DFT results

| Formula | Space group | System | Method | Remark | Result |
|---|---|---|---|---|---|
| wurtzite GaN with 33.3% In on the cation sublattice | - | stress-free, one quasi-random Ga32In16N48 cell | r2SCAN+rVV10 | not checked against measurements | static permittivity perpendicular to c (at fixed strain) 10.70; static permittivity along c (at fixed strain) 11.85 |
| H$_{2}$_ad → 2 H_ad on Ir(111) | - | - | harmonic transition-state theory on RPBE//rev-vdW-DF2 | a stray imaginary mode, so a lower structure may lie near; the saddle is mainly another motion than the bond's breaking | log10 of the forward rate constant in s⁻¹ (200 °C) 9.6; log10 of the forward rate constant in s⁻¹ (300 °C) 9.9; log10 of the forward rate constant in s⁻¹ (400 °C) 10.1; log10 of the backward rate constant in s⁻¹ (300 °C, per site at unit coverages) 6.7; log10 of the reaction probability per collision from the gas (300 °C) -1.7 |
| a-Al$_{2}$O$_{3}$/a-SiO$_{2}$ stack | - | Al atom (bonded to 4 O at 1.71 to 1.85 Å; 2.1 Å from the defect's centre; 0.5 Å into the amorphous Al2O3 from the interface) at an O vacancy (charge +2; 0.5 Å into the amorphous SiO2 from the interface) in a stack | HSE06 ΔSCF | atoms' shifts narrowly missed their lab check; one small model of the interface; the frozen core made Al's shifts 12% off in test molecules | core-level Al 2p binding-energy shift (relative to the mean line inside the amorphous Al2O3 without the defect) 2.08 eV |
| gaseous AlMe2(O2CH)⁻ | - | doublet, anion of: (formato)dimethylaluminium | ωB97X-D3(BJ) | the ion is at best metastable | Al-C distance (center to ligand) 1.994 Å; Al-O distance (center to ligand) 1.822 Å; C-Al-C angle 111 degrees; smallest C-Al-O angle 116 degrees; largest C-Al-O angle 117 degrees; O-Al-O angle 76 degrees |
| amorphous InGaZnO4 (cooled at 3 K/ps) | - | O atom (neighbours Ga at 1.83 Å (which has 4 O), Ga at 1.87 Å (5 O), In at 2.22 Å (5 O); 3.32 Å from the defect) at an O vacancy (charge 0; the missing O was bonded to 2 In and 1 Zn; nearest metals In at 1.8 Å, In at 1.9 Å, Zn at 2.0 Å, Ga at 3.0 Å and Zn at 3.4 Å) | LAK with a full core hole on r2SCAN geometries | such values missed their lab check; a learned potential made the glass | shift of the onset of the O K-edge absorption (relative to the same atom without the defect) -0.65 eV; shift of the centroid of the O K-edge absorption (relative to the same atom without the defect) 0.21 eV |
| cassiterite (SnO$_{2}$) | - | magnesium interstitial (Mg$_\text{i}$), in the lowest form on its migration path | PBEsol | not checked against measurements | lowest principal value of the elastic dipole (positive if it expands the crystal) (charge +2, Fermi level at the valence band top) 3.0 eV; middle principal value of the elastic dipole (positive if it expands the crystal) (charge +2, Fermi level at the valence band top) 7.5 eV; highest principal value of the elastic dipole (positive if it expands the crystal) (charge +2, Fermi level at the valence band top) 14.6 eV |
| Al-substituted Pbca HfO$_{2}$ (antipolar orthorhombic), Al/(all cations) = 6.25%, compensating O vacancy site fraction = 1.56% | - | clamped to the polar phase's (111) plane at 0% biaxial strain, in its own lowest orientation, one quasi-random Hf30Al2O63 cell | r2SCAN+rVV10 | not checked against measurements | shortest edge of the pseudocubic cell 4.983 Å; middle edge of the pseudocubic cell 5.022 Å; longest edge of the pseudocubic cell 5.198 Å |
| AlAs | F$\bar{4}$3m | Mg_Al at the (110) APB, after sliding sideways from the ideal structure, charge -1 | r2SCAN | not checked against measurements; the reference site may not be converged | segregation energy (on the site nearest the fault plane, negative if bound) 0.656 eV; segregation energy (on the lowest site near the fault, negative if bound) -0.086 eV |